Simulation summary

Q: What does optB88-vdW give for Mo1 N1 [P6_3/mmc, no. 194]?
A: The D(E) averaged from about 0.4 eV below to about 0.4 eV above EF is 0.426 states/eV per atom.

Task: estimate the DFT (PBE) result for a sheet of HfSeTe (under +4.8% of biaxial strain in its plane) (remark: doubtful).
Answer: ionization energy 5.09 eV

Q: What does r²SCAN+rVV10 give for β-tin Si [I4_1/amd, no. 141]?
A: The D(E) averaged from about 0.4 eV below to about 0.4 eV above EF is 0.334 states/eV per atom.

Q: What does DFT (PBEsol) give for Li2 Nb1 O6 Ta1 [C2, no. 5] (remark: doubtful: the cell and its end members may not have kept one structure)?
A: The mixing energy relative to LiNbO3 and LiTaO3 in the C2/m structure is 0.690 meV per atom.

Q: What does DFT (PBE) give for the (100) surface of WMoGe2Si2 [C2/m] (8.1 Å film)?
A: The D(E) averaged from about 0.2 eV below to about 0.2 eV above EF is 0.667 states/eV per atom.

Task: estimate the PBE+D3 result for the (100) surface of orthorhombic ZnSb [Pbca] (9.4 Å film).
Answer: calculated band gap Eg 0.81 eV
Experimentally, bulk ZnSb (orthorhombic, Pbca) has a band gap of 0.56 eV (0 K).

Task: estimate the PBE+D3(BJ) result for Cl2 K1 Rb1(11-20) surface [R-3m, no. 166] (9.0-Å-thick slab).
Answer: E_vac − E_CBM 1.40 eV

Q: What does DFT-LDA give for B4 N1 P3 [Cm, no. 8]?
A: The average volume per atom is 9.9 Å³/atom.